{"compound": "a-SiO2 with 4.1 surface OH sites per nm²", "system": "band of the Si-O stretch of O bonded to Hf and Si (mixed with the bend of OH bonded to Si; motion of the slab's own bonds; the lower in wavenumber of 2 such; 2 modes per cell) at the reacting site after the step O-H* + O-Hf(NEtMe)3* → (O)2Hf(NEtMe)2* + HNEtMe (earlier: Hf(NEtMe)4 binds at O-H and loses NEtMe as HNEtMe), 1.5 nm² cell", "method": "DFT (PBEsol)", "remark": "not checked against measurements; one small patch, and a learned potential made the glass; the product may have lower forms; rough, from few k-points", "I_IR per cell (in-plane, x + y) [km/mol]": 1200}